{"compound": "FeIr3", "space_group": "Pm-3m", "method": "PBEsol+DMFT", "remark": "not the ground state", "largest lasting moment of a d shell in the paramagnet [μB]": 0.773, "largest instantaneous moment of a d shell [μB]": 2.017, "mass enhancement of the quasiparticles": 1.388}
{"compound": "PdPtSi", "space_group": "#123", "system": "2 + 2 superlattice", "method": "PET-OMat-S (machine-learned potential)", "bulk modulus [GPa]": 174}
{"compound": "Sc6SiGeS4", "space_group": "#59", "system": "2 + 2 superlattice", "method": "r2SCAN", "volume [Å³/atom]": 19}
{"compound": "Ca2Pd4SnGeSi2", "space_group": "#99", "system": "2 + 2 superlattice", "method": "HSE06", "calculated band gap [eV]": 0.0}
{"compound": "Ca2La2Zn2Al", "space_group": "#160", "system": "4 + 4 superlattice", "method": "r²SCAN+SOC", "density of states within about 0.4 eV of the Fermi level [states/eV per atom]": 0.821}
{"compound": "HgGeBiSb", "space_group": "#24", "system": "1 + 1 superlattice", "method": "SevenNet-l3i5 (machine-learned potential)", "elastic Debye temperature [K]": 101.7}
{"compound": "marcasite-type RuN2", "method": "LDA", "volume [Å³/atom]": 9}
{"compound": "K6OSeS", "space_group": "#164", "system": "2 + 2 superlattice", "method": "PBEsol", "hole mass (harmonic mean over directions) [m_e]": 1.500, "shear modulus (Hill average) [GPa]": 12.77, "Young's modulus (Hill average) [GPa]": 31.92, "elastic constant C11 [GPa]": 37.43, "elastic constant C12 [GPa]": 8.85, "elastic constant C13 [GPa]": 15.71}
{"compound": "NbTaGa", "space_group": "P63/mmc", "method": "vdW-DF-cx", "remark": "doubtful: it includes the strain energy of another functional's geometry", "energy of formation [eV/atom]": -0.2}
{"compound": "In2BrCl", "space_group": "#123", "system": "1 + 1 superlattice", "method": "PBEsol", "density [g/cm³]": 4.376, "mean distance to the nearest neighbour [Å]": 3.195, "lattice constant a [Å]": 4.519, "lattice constant c [Å]": 6.411, "mean distance from Br to its 6 nearest neighbours [Å]": 3.199, "mean distance from Cl to its 6 nearest neighbours [Å]": 3.199}
{"compound": "BaSr3In4As4", "space_group": "I4mm", "method": "PBEsol", "energy of formation [eV/atom]": -0.7}
{"compound": "PbCdSTe", "space_group": "#160", "method": "PET-OMAD-S (machine-learned potential)", "energy of formation [eV/atom]": -0.3}
{"compound": "CoNiSi2", "space_group": "#31", "system": "2 + 2 superlattice", "method": "r2SCAN", "density [g/cm³]": 6.188, "mean distance to the nearest neighbour [Å]": 2.259, "lattice constant a [Å]": 3.075, "lattice constant b [Å]": 10.46, "lattice constant c [Å]": 5.800, "mean distance from Ni to its 10 nearest neighbours [Å]": 2.488}
{"compound": "LaIrPdSb2", "space_group": "#129", "method": "r2SCAN", "density of states within about 0.4 eV of the Fermi level [states/eV per atom]": 0.403}
{"compound": "ZnSiAsP", "space_group": "#81", "system": "2 + 2 superlattice", "method": "HLE17", "hole mass (harmonic mean over directions) [m_e]": 0.373}
{"compound": "MnPtSe4", "space_group": "#12", "method": "rev-vdW-DF2", "reflectance at 589 nm [%]": 53.41, "refractive index at 589 nm": 3.474, "extinction coefficient at 589 nm": 3.132, "refractive index at 193 nm": 1.542, "extinction coefficient at 193 nm": 1.429}